{"compound": "Bi₃InTe₆ (110)", "space_group": "Cmc2₁", "system": "9.6 Å slab", "method": "revTPSS", "remark": "doubtful: it includes the strain energy of another functional's geometry", "surface energy per unit area [J/m2]": 0.03}